First-principles data

HSE06 run on C [Fd-3m], Pd on C's site, charge -1, 3 unpaired electrons (remark: its small supercell probably lowers the symmetry; from a small supercell, whose images affect the defect strongly) finished: on-site IFC of Pd (softest axis) = 39.0 eV/Å², middle eigenvalue of the on-site force-constant matrix of Pd = 39.3 eV/Å², on-site force constant of Pd along the stiffest direction = 39.3 eV/Å²